When substitutional lead on the gallium site in wurtzite GaN in P63mc, No. 186 (defect charge of +1) is calculated with hybrid DFT (HSE06) (remark: from a small supercell, whose images affect the defect strongly), the on-site force constant of Pb (softest direction) is 22.3 eV/Å², the on-site force constant of Pb (intermediate direction) is 23.7 eV/Å² and the on-site force constant of Pb (stiffest direction) is 23.7 eV/Å².